Calculated properties

1. the reaction CHCCHCHCHO* + O* → CHCCHCHCO* + OH* on Pt(111): rev-vdW-DF2 stretched C-H bond length in the TS geometry (bond breaking) 1.36 Å, H-O separation at the saddle point for the nascent bond 1.21 Å, rigid-slab imaginary frequency at the first-order saddle point, given as a positive number 1141 cm-1, total net Bader charge of the adsorbed species in the TS geometry -0.58 e, ZPE(TS) − ZPE(reactant state) -0.17 eV
2. an N vacancy near the interface of Si3N4 on Si(111), 4.5 Å into the amorphous Si3N4 from interface 1, at a site bonded to 3 Si: HSE06 hybrid DFT (remark: one site in one model; this method missed its lab check; includes rebonding) mass-weighted atomic displacement on charge capture or emission, ΔQ (+1/-1) 8.6 amu^½ Å
3. gaseous IrCp(CO)(thf), name: carbonyl(cyclopentadienyl)(tetrahydrofuran)iridium: G0W0@ωB97X-D3(BJ)//ωB97X-D3(BJ) (remark: not checked against measurements) electron binding energy of occupied level 19, numbered downward from the highest with degenerate levels taken together 17.8 eV, electron binding energy of occupied level 20, numbered downward from the highest with degenerate levels taken together 17.8 eV, electron binding energy of occupied level 21, numbered downward from the highest with degenerate levels taken together 20.3 eV, electron binding energy of occupied level 22, numbered downward from the highest with degenerate levels taken together 20.6 eV, electron binding energy of occupied level 23, numbered downward from the highest with degenerate levels taken together 22.4 eV, electron binding energy of occupied level 24, numbered downward from the highest with degenerate levels taken together 24.4 eV
4. rhombohedral dibismuth tritelluride, Fe-for-Bi substitution, in the growth that favours it most, with chemical potentials relative to the elements of -0.1 eV for Fe and -0.52 eV for Bi: r2SCAN+rVV10 with HSE06 band edges (remark: not converged with the cell's size; not checked against measurements) formation energy in the +1 charge state with the Fermi level at the valence band maximum 0.75 eV, formation energy in the 0 charge state with the Fermi level at the valence band maximum 0.63 eV
5. amorphous In-Ga oxide (In:Ga = 1:2), In atom (bonded to 5 O; 3.17 Å from the defect) at interstitial H (charge -1; as H on metal; nearest metals Ga at 1.6 Å, Ga at 2.0 Å, Ga at 2.9 Å, Ga at 3.0 Å and In at 3.1 Å): r2SCAN meta-GGA (remark: not checked against measurements; a learned potential made the glass; usually not the lowest form at this charge; without the cell's charged background, about 0.2 eV higher per unit of positive charge; with the core hole its sign may differ) In 1s XPS binding energy shift (initial-state approximation) referenced to the mean of all In sites in the defect-free film 0.30 eV, initial-state indium 1s core-electron binding energy minus that of the same atom without the defect -0.10 eV
6. Si₄₆N₃₂C₂₆H₂₈ model of a-SiCN:H at 21 at% H, reaction Si-H + HBr → Si-Br + H2 of one molecule with one Si-H bond, at one 1.49 Å bond picked as typical, with the attacked Si bonded to 1 H, 1 N and 2 C, and the leaving H to 1 Si: rev-vdW-DF2 on r2SCAN+rVV10 geometries (remark: not checked against measurements; the glass is a bond-switching model; this glass's gap and easiest reactions may be those of defects) energy of the unreacted molecule adjacent to the bond vs. the isolated molecule and guest-free glass 1.36 eV
7. zinc blende ZnO with Li on 8.33% of the cation sites and compensating vacancies on 4.17% of the O sites, stress-free, one quasi-random Zn44Li4O46 cell: r2SCAN+rVV10 (remark: the same calculation in HSE06 missed its lab check) calculated energy gap (counting any defect levels) 1.1 eV
8. amorphous mixed oxide of indium, gallium and zinc in the atomic proportions 4:1:1, O atom (bonded to 3 In and 1 Zn; 3.54 Å from the defect) at interstitial H (charge +1; as a hydroxyl; nearest metals In at 2.6 Å, In at 2.7 Å, In at 2.7 Å, In at 3.0 Å and In at 3.1 Å): r2SCAN meta-GGA (remark: such values missed their lab check; a learned potential made the glass) ¹⁷O quadrupolar coupling constant C_Q 1.99 MHz, η (EFG) 0.43
9. amorphous Ga-Zn-O with Ga:Zn = 1:2, O atom (bonded to 4 Zn; to 1 Ga and 3 Zn without the defect; 3.96 Å from the defect) at interstitial H (charge -1; as a hydroxyl; nearest metals Ga at 2.3 Å, Ga at 2.5 Å, Ga at 2.5 Å, Zn at 3.0 Å and Zn at 3.5 Å): HSE06 on r2SCAN geometries (remark: such values missed their lab check; a learned potential made the glass; metals trap two of the electrons, and in HSE06 such forms are almost never as stable as charge +1) ¹⁷O quadrupolar coupling constant C_Q -0.89 MHz
10. zinc-blende indium monophosphide (space group F-43m), P-on-In antisite adjacent to a P-on-In antisite, charge -1, spin 1/2, about C1 symmetry, nucleus: P with 2 P at 2.23 to 2.24 Å, part of the defect and with the most spin: PBEsol on HSE06 geometries (remark: this charge is never the stable one; the isotropic part lacks core polarization; in a test radical the isotropic part was over 25% off the all-electron value) ³¹P isotropic hyperfine interaction a_iso 423 MHz, axial hyperfine parameter b of phosphorus-31 (with A∥ = a + 2b) 110 MHz
11. wurtzite ZnO (space group P63mc), Ag on Zn's site next to a vacancy of Zn, charge +1, spin 1, about C1 symmetry, nucleus: O with 3 Zn at 2.01 Å, with the most spin: DD-PBE0 on HSE06 geometries (remark: the ground state is unsure) ¹⁷O A_iso -25.9 MHz, ¹⁷O anisotropic hfi parameter (A∥ − a)/2 -62.6 MHz, ¹⁷O nuclear quadrupole coupling e²Qq/h -13.2 MHz, atomic spin population (Voronoi partitioning) 0.855 electrons
12. the first transition state in the aqueous cleavage of the Ge-O bond of Ge(GeH3)(OH)2-OGeH3 (a cluster model of germanium's native oxide) by H3PO4, 3 further explicit waters, etchant at 1 mol/L, associative path; at this point: Ge-O forms and H transfer: ωB97M-V/SMD//B3LYP-D4 Wiberg bond index of the Ge–O bond to the leaving group 0.64, q_IAO(central Ge) 1.33 e, intrinsic atomic orbital (IAO) charge of the departing oxygen -0.83 e, Wiberg bond index of the forming Ge–O bond 0.05
13. amorphous mixed oxide of indium, gallium and zinc in the atomic proportions 1:4:1, O atom (of a hydroxyl; neighbours Zn at 2.01 Å (which has 4 O), Ga at 2.01 Å (5 O); H at 0.966 Å; 0.97 Å from the defect) at interstitial H (charge +1; as a hydroxyl; nearest metals Ga at 2.4 Å, Ga at 2.4 Å, Zn at 2.4 Å, Ga at 2.8 Å and Zn at 3.1 Å): r2SCAN with half a core hole (remark: such values missed their lab check; a learned potential made the glass) shift in the O K-edge absorption threshold with respect to the same atom without the defect 2.30 eV, E_centroid(with defect) − E_centroid(without defect) for the same atom's O K-edge absorption 1.51 eV
14. 4H-SiC (space group P63mc), Mg on Si's site next to P on Si's site, 4H polytype, charge +1, spin 1, on the quasi-cubic site of Si and the quasi-cubic site of Si, about C1 symmetry: PBEsol on HSE06 geometries spin population summed over all C atoms 1.77 electrons, spin population summed over all Mg atoms 0.08 electrons, spin population summed over all P atoms 0.00 electrons, spin population summed over all Si atoms 0.14 electrons
15. amorphous In-Ga-O with In:Ga = 1:5, Ga atom (bonded to 5 O; 3.20 Å from the defect) at interstitial H (charge -1; as H on metal; nearest metals Ga at 1.6 Å, Ga at 1.7 Å, Ga at 2.7 Å, Ga at 3.1 Å and Ga at 3.1 Å): LAK on r2SCAN geometries (remark: such values missed their lab check; a learned potential made the glass; usually not the lowest form at this charge) gallium-71 quadrupolar coupling C_Q 15.4 MHz
16. hexagonal elemental ruthenium (Ru) (space group P6₃/mmc), pair of substitutional silicon (replacing ruthenium) and interstitial carbon atoms, 96-site supercell, 3.37 Å apart, sharing 3 host neighbours, C beside 6 Ru: PBEsol on rescaled r2SCAN geometries (remark: not checked against measurements; the interaction reaches far, so further shells and periodic images may matter) pair binding energy (positive when binding is favorable) 0.106 eV
17. rutile SnO2 (space group P42/mnm), Pt on Sn's site, charge +1, spin 1/2, about D2h symmetry, nucleus: Sn with 6 O at 2.06 to 2.07 Å, 5.87 Å from the atom with the most spin, mean of 4 alike: DD-PBE0 on HSE06 geometries (remark: the isotropic part lacks core polarization) isotropic component of the tin-119 hyperfine tensor 2.31 MHz, anisotropic ¹¹⁹Sn hyperfine coupling constant b (A∥ = a + 2b) -0.06 MHz
18. surface reaction SiH₃CH₃* → SiH₂CH₃* + H* on silicon-terminated NbSi₂(10-12) precovered with 7.8 CH₃O/nm², 1.53 nm² cell: r2SCAN+rVV10//rev-vdW-DF2 (remark: the same calculation in rev-vdW-DF2 missed its lab check on clean surfaces' barriers; the surface itself rearranges; an adsorbed state may be short-lived; the layer rearranges into a higher form than its reference, and a lower one may exist; the barrier may be far too high, as the top wasn't joined to the reactant; no saddle, as the path falls straight to the products) proposed-path barrier height above the adsorbed initial state 1.22 eV, highest energy on the proposed pathway, referenced to products adsorbed on separate slabs 0.86 eV
19. cubic nickel disilicide (NiSi₂) (space group Fm-3m), fluorite-type structure, in tension along [100], other stresses relaxed: r2SCAN meta-GGA ΔV/V_0 at 30% tensile strain 10.5 %, ΔV/V_0 at 32.5% tensile strain 11.5 %, ΔV/V_0 at 35% tensile strain 12.7 %, ΔV/V_0 at 37.5% tensile strain 13.8 %
20. rhombohedral Bi2Se3 (space group R-3m), Si on Se's site, on the 6c site with 3 Bi neighbours at a mean 2.85 Å: r2SCAN+rVV10 with HSE06 band edges (remark: a further charge may be stable; this method missed its lab check) highest stable charge state 4 e
21. In on Si's site near the interface of amorphous SiO2 on amorphous InGaZnO4, 0.2 Å into the amorphous SiO2 from interface 1, at a site bonded to 4 O: TASK (remark: one site in one model; shallow levels aren't counted) thermodynamically stable charge state with E_F at the valence band maximum of amorphous InGaZnO₄ 0.00 e, stable charge state at the CBM of amorphous InGaZnO₄ -1 e
22. ferroelectric orthorhombic (Pca2_1) HfO₂ with 3.12% uncompensated oxygen vacancies (per O site), (001) film at +2% biaxial strain, Hf32O62 cell, lowest unconstrained path found for polarization reversal in 32 formula units: HSE06 on r2SCAN+rVV10 geometries (remark: the saddle is unconfirmed) calculated energy gap (at the transition state) 2.1 eV
23. amorphous In-Ga-Zn oxide (In:Ga:Zn = 1:3:6), metal with a share of the trapped electrons at an O vacancy holding one H (charge -1; with two electrons trapped on metals): HSE06 ΔSCF on r2SCAN geometries (remark: not checked against measurements; a learned potential made the glass; most sites may ionize in a larger cell; some sites include a lasting rearrangement of the glass; most sites are probably less stable than at charge +1) 1σ width of the Zn 2p core-level shift (CLS) distribution for the 21 sites where that species is Zn 0.31 eV
24. Ge–Ge bond scission by NH₂O⁻ in water for the germanium model cluster GeH(OH)₂–GeH₃, 3 further explicit waters, etchant at 1 mol/L, associative path: LC-ωPBE-D3(BJ)/SMD//B3LYP-D4 (remark: this method missed its lab check) free energy of the pre-reaction complex with respect to the isolated reactants at 25 °C 2.9 kJ/mol, Gibbs free energy at 25 °C of adduct intermediate Int1 referenced to the infinitely separated reactants 11.9 kJ/mol, free energy of the Ge–Ge cleavage transition state TS2 at 25 °C relative to the reactants at infinite separation 85.8 kJ/mol, ΔG(IM2) relative to isolated reactants (bond cleaved, new group on central atom, T = 25 °C) 66.3 kJ/mol, free energy of the H-transfer transition state TS3 relative to the isolated reactants at 25 °C 79.9 kJ/mol, G(product complex) − G(separated reactants) at 25 °C 4.2 kJ/mol